First-principles data

WC predicts that CdAgCuSiSe2Te2 (Aem2) (remark: doubtful: it includes the strain energy of another functional's geometry) has a ΔEf of -0.20 eV per atom.
GGA-PBEsol predicts that LaTaN2O (P3221) has a K0 of 218 GPa.
AM05 predicts that FeSc2Mg (P4/mmm) (+2% (001) biaxial strain) has an electronic density of states near the Fermi level (within about 0.2 eV) of 0.504 states/eV per atom and a mean in-plane normal stress in the tension-positive convention of 2.650 GPa.
HSE06 hybrid DFT gives ordered GeZr0.5Ti0.5O3 (Pm) a mass per unit volume of 4.744 g/cm³, an average nearest-neighbor distance of 1.915 Å, a cell parameter a of 4.161 Å, a lattice constant b of 5.590 Å, a c-axis lattice parameter of 5.727 Å and a lattice angle β of the conventional cell of 92.26 °.